Calculated properties

compound, space group, system, method, result
SiC, "P63mc, #186", "PKA on the Si sublattice, polytype 4H, PKA site: one of the inequivalent sites, coordination: 4 C, cell: 192 atoms, 0 K, recoil angle: ~3° to [0001] and 3° to a bonded neighbor's direction, impact parameter: 0.1 Å to C at 1.9 Å along the recoil axis, recoil energy: 61.6 eV, one trajectory", r2SCAN molecular dynamics, distance of the struck atom from its site (at 3.29 fs) 0.66 Å; distance of the struck atom from its site (at 4.99 fs) 0.94 Å; distance of the struck atom from its site (at 7.29 fs) 1.17 Å; distance of the struck atom from its site (at 10.86 fs) 1.40 Å; distance of the struck atom from its site (at 16.66 fs) 1.69 Å; distance of the struck atom from its site (at 24.48 fs) 1.97 Å
MoS2, -, "PKA on the Mo sublattice, 2H, bonded to 6 S, 150 atoms at 0 K, r2SCAN+rVV10 lattice, kick [-1 0.73 0.27 -0.02], 55° off bond, 0.8 Å impact parameter with the Mo atom 3.1 Å ahead, one run after a 42.8 eV kick", r2SCAN molecular dynamics, distance of the struck atom from its site (at 763.85 fs) 3.07 Å; distance of the struck atom from its site (at 1147.28 fs) 3.21 Å